Computed values

Compound & Case & Theory & Remark & Ga 2p3/2 binding energy shift relative to the substrate peak [eV] \\
\hline
OH-terminated amorphous InGaZnO4 (6.9 OH nm⁻²) & surface Ga atom (bonded to 5 O; 2.7 Å below the adsorbate-free surface's top heavy atom) beside intact adsorbed AlCl3, adsorbate coverage of 0.86 per nm² & PBEsol ΔSCF on r2SCAN+rVV10 geometries & its lab check passed, but had no case like this; one small patch, and a learned potential made the glass; the surface is metastable, as it has a lower form; a bond of the surface opens & 0.54 \\